DFT results

| compound | space group | system | theory | result |
|---|---|---|---|---|
| Ge5S2Se2Te | R3m, no. 160 | - | PET-OMat-S (machine-learned potential) | Voigt–Reuss–Hill shear modulus 20.22 GPa; Young's modulus (Voigt–Reuss–Hill average) 50.94 GPa; stiffness matrix element C11 80.22 GPa; stiffness matrix element C12 24.77 GPa; stiffness matrix element C13 25.44 GPa; stiffness matrix element C33 34.32 GPa |
| ZrPd3Au2 | Cmmm | -2% biaxial strain in the (001) plane | MACE-MPA-0 (machine-learned potential) | atomic volume 16.7 Å^3/atom |
| K2PbI4 | C2/m, no. 12 | - | HSE | atomic volume 45.3 Å^3/atom |
| MgThBr6 | P-31m, no. 162 | - | DD-r²SCANH | computed bandgap energy 6.10 eV |